Computed values

Zn2Ag4La3 (C2/m, No. 12); DFT (r2SCAN) (remark: metallic, and in good metals electrons carry most of the heat); bulk over shear modulus 3.15; longitudinal sound speed 3.32 km/s; transverse sound speed 1.57 km/s; mean sound speed 1.76 km/s; Debye temperature 182 K; minimum lattice thermal conductivity 0.43 W/(m K)
AuCo2MnN (P4/mmm, No. 123); DFT (r2SCAN) (remark: metallic, and in good metals electrons carry most of the heat); bulk over shear modulus 2.15; longitudinal sound speed 5.27 km/s; transverse sound speed 2.82 km/s; mean sound speed 3.15 km/s; Debye temperature 414 K; minimum lattice thermal conductivity 1.2 W/(m K)
NbTaSnO6 (P-31c, No. 163); DFT (r2SCAN); bulk over shear modulus 2.33; longitudinal sound speed 4.96 km/s; transverse sound speed 2.59 km/s; mean sound speed 2.90 km/s; Debye temperature 358 K; minimum lattice thermal conductivity 0.97 W/(m K)
MgMn2B2O6 (R3, No. 146); r2SCAN+U; bulk over shear modulus 2.33; longitudinal sound speed 7.45 km/s; transverse sound speed 3.89 km/s; mean sound speed 4.35 km/s; Debye temperature 601 K; minimum lattice thermal conductivity 1.8 W/(m K)